* reaction CoCp(CO)2* → CoCp(CO)* + CO* on Co/Si-terminated CoSi(100) precovered with 15.4 H per nm², lateral cell area: 1.56 nm²: harmonic transition-state theory on RPBE//rev-vdW-DF2 (remark: the barrier may be too high, as the path starts above the reactants' lowest state; may be too fast, as any rise to the separated fragments isn't counted; the reactant is unbound in this method, so this means little) log₁₀ of the forward rate constant kf (s⁻¹) at 200 °C 2.9, log₁₀ of the forward rate constant kf (s⁻¹) at 300 °C 4.6, log₁₀ of the forward rate constant kf (s⁻¹) at 400 °C 5.8
* gas-phase protolysis Sc(Me-amd)3 + N2H4 → Sc(Me-amd)2(NH2NH) + HMe-amd, HMe-amd: N,N'-dimethylacetamidine, Me-amd: N,N'-dimethylacetamidinate: ωB97X-D3(BJ) entropy of activation at 298 K and 1 bar (singlet pathway, from separated reactants) -193.1 J/(mol K), ZPE(TS) − ΣZPE(isolated reactants) for the singlet path -4.1 kJ/mol
* α-Ga2O3 (R-3c) with 1.56 % of the Ga atoms substituted by Ge, i.e. 6.5×10²⁰ Ge per cm³, regularly spaced neutral dopants, constrained to the pristine r2SCAN cell, no SO coupling: LAK on r2SCAN geometries (remark: the same calculation in HSE06 missed its lab check) calculated electron-induced band gap change in the pristine host (jellium model, equal carrier density) -0.006 eV, optical effective mass of the undoped host with the same number of electrons added in a jellium background 0.376 m0, unscreened plasma frequency of the undoped host with the same number of electrons in a jellium background 1.54 eV
* N-doped 180° (010) domain wall (N on the O site) in the polar orthorhombic Pca2_1 phase of Hf0.5Zr0.5O2, with the tetragonal pattern kept and the polar layers in register, cations ordered in planes that alternate along c, at -1% biaxial strain across the polar axis, charge -1, defect at (0.25, 0.75, 0.25) of the non-polar parent's cell, 3-fold O site, one defect per 53 Å² of wall: PBEsol on r2SCAN+rVV10 geometries (remark: not checked against measurements; the wall slides freely from some places; the wall is held partway through a step, so it depends on the defects' spacing; uncorrected for its images' field, which can attract the wall) binding energy between defect and domain wall, Eb > 0 for attraction 0.383 eV
* vapor-phase conversion of Zn(C2H5)2 and NH2 into Zn(CH3CH)(C2H5) and NH3 by an abstraction mechanism: r2SCAN-D4//ωB97X-D3(BJ) molar reaction enthalpy ΔrH at T = 298 K -53.7 kJ/mol
* AlNi (Pm-3m, no. 221), vacancy-assisted niobium migration, substituting for Al, as a complex with a vacant Al site: r²SCAN (remark: not checked against measurements; in the lowest pair an atom of Ni has filled the Al vacancy and left its own site empty) solute–vacancy binding enthalpy at 0 K (positive when the pair is bound) 0.35 eV
* amorphous In-Ga oxide (In:Ga = 2:1), O atom (bonded to 2 In and 1 Ga; to 2 In and 2 Ga without the defect; 2.13 Å from the defect) at an O vacancy holding one H (charge +1; as H on metal; the missing O was bonded to 3 In and 1 Ga; nearest metals In at 2.2 Å, In at 2.2 Å, In at 2.2 Å, Ga at 2.3 Å and Ga at 4.0 Å): LAK on r2SCAN geometries (remark: such values missed their lab check; a learned potential made the glass) C_Q(¹⁷O) 5.03 MHz
* Cl-terminated m-HfO2(-111) (9.2 Cl nm⁻²), ligand transfer Cl* + Si(CH3)3(NMe2) → NMe2* + SiCl(CH3)3, which hands NMe2 to a top Hf atom (originally bonded to 4 O and 3 Cl), A = 1.31 nm² per surface cell: r2SCAN+rVV10 (remark: a far lower form of the product probably exists; includes the strain of a crowded layer; the product has a lower form) zero-point energy correction to the reaction energy, from separated reactants to separated products -0.01 eV
* amorphous InGaZnO_x (In/Ga/Zn molar ratio 2/1/3), O atom (bonded to 1 In, 1 Ga and 2 Zn; 3.73 Å from the defect) at interstitial H (charge -1; as a hydroxyl; nearest metals In at 2.3 Å, In at 2.5 Å, Zn at 2.5 Å, Zn at 2.6 Å and Zn at 2.7 Å): r²SCAN (remark: not checked against measurements; a learned potential made the glass; metals trap two of the electrons, and in HSE06 such forms are almost never as stable as charge +1; without the cell's charged background, about 0.2 eV higher per unit of positive charge; with the core hole its sign may differ) initial-state chemical shift of the O 1s binding energy from its mean in the defect-free film 0.40 eV, O 1s binding energy shift without final-state effects, relative to the same atom in the absence of the defect -0.05 eV
* metathesis reaction CrO2Cl2 + SiH(CH3)3 → CrH(O)2Cl + SiCl(CH3)3 in the gas phase: ωB97X-D3(BJ) Cr–Cl interatomic distance for the bond that reacts in the first reactant 2.11 angstrom, Mayer bond index for the Cr-Cl bond that reacts in the first reactant 1.05, Hirshfeld atomic charge on chromium in reactant 1 0.70 e, bond distance d(Si–H) (reactant 2, reacting bond) 1.49 angstrom, Mayer bond order of the second reactant's reacting silicon–hydrogen bond 0.94, Hirshfeld (stockholder) charge of silicon in the second reactant 0.36 e
* Ti(C6H6)2/C54-TiSi2(111) (Si-terminated, Si precoverage 8.8 nm⁻²), lateral cell area: 1.82 nm²: r2SCAN+rVV10//rev-vdW-DF2 (remark: the same calculation in rev-vdW-DF2 missed its lab check on clean surfaces; the search may have missed a lower arrangement of the layer) surface binding energy of the adsorbate, Eb (negative if bound) -2.25 eV, change in E_ads with respect to the pristine surface (positive = less strongly bound) -1.09 eV
* C on O's site with added H near the interface of amorphous Al2O3 on amorphous InGaZn4O7, 0.3 Å into the amorphous Al2O3 from interface 1: HSE (remark: one site in one model; the passivant doesn't stay bonded at the defect) total spin moment in charge state +7 0.00 μB
* (CH3)3CNH2(ads) → (CH3)3CNH(ads) + H(ads) on Mo(110) at a Cl precoverage of 8.0 nm⁻², lateral cell area: 1.12 nm²: harmonic transition-state theory on RPBE//rev-vdW-DF2 (remark: the layer rearranges into a higher form than its reference, and a lower one may exist; may be too fast, as any rise to the separated fragments isn't counted) log10 of the reactive uptake coefficient at 300 °C, excluding site blocking by the layer -27.2
* amorphous InGaZnO_x (In/Ga/Zn molar ratio 4/2/3), O atom (neighbours In at 2.08 Å (which has 5 O), Zn at 2.17 Å (4 O), In at 2.17 Å (5 O), In at 2.23 Å (6 O); 2.51 Å from the defect) at an O vacancy (charge 0; the missing O was bonded to 1 In, 1 Ga and 2 Zn; nearest metals Ga at 1.5 Å, Zn at 1.7 Å, Zn at 2.1 Å, In at 2.4 Å and Zn at 3.4 Å), broadened by 1 eV, energy scale aligned to the experimental peak of ZnO: LAK with a full core hole on r2SCAN geometries (remark: not checked against measurements; a learned potential made the glass) X-ray absorption cross-section σ at O K-edge peak 1 of 4 1.16 Mb, σ_peak (O K-edge, 2nd of 4 peaks) 0.52 Mb, O K-edge XAS peak height (absolute cross section, 3rd of 4 peaks) 0.58 Mb, maximum cross-section of the 4th of 4 peaks in the O K-edge absorption spectrum 0.59 Mb
* non-crystalline In-Zn oxide of metal composition In:Zn = 2:1, O atom (bonded to 2 In and 2 Zn; 2.73 Å from the defect) at an O vacancy holding one H (charge +1; as H on metal; the missing O was bonded to 2 In and 1 Zn; nearest metals Zn at 1.8 Å, In at 2.1 Å, In at 2.6 Å, In at 3.7 Å and Zn at 3.8 Å): r²SCAN (remark: such values missed their lab check; a learned potential made the glass; includes a lasting rearrangement of the glass) C_Q(¹⁷O) 1.50 MHz, quadrupole asymmetry parameter η 0.59
* amorphous Zn2SiO4, reaction Zn-O + H2 → Zn-H + H-O of one molecule with one Zn-O bond, at one 2.07 Å bond picked as typical, with the attacked Zn bonded to 5 O, and the leaving O to 1 Si and 3 Zn at angles of 96°, 117° and 121° to the bond: rev-vdW-DF2 on r2SCAN+rVV10 geometries (remark: barely checked against measurements; a learned potential made the glass; probably about 0.2 eV too low, to judge by coupled cluster on molecules; the search is unsure in glasses with a metal; reducing the cations instead may be far more favourable; a higher saddle may lie on the way) energy of the activated complex relative to the free gas and the bare glass 1.98 eV, reaction barrier measured from the molecule's most stable state beside the bond 1.10 eV